1. SiH2F2 adsorbed at the Ni-terminated (100) face of δ-Ni2Si, with axes b < a < c: rev-vdW-DF2 shortest Si–Ni bond length between adsorbate and surface 2.30 Å, shortest H–Ni bond length between adsorbate and surface 1.52 Å, F–Si bond length in the adsorbate 1.61 Å, Si–H bond length in the adsorbate 1.79 Å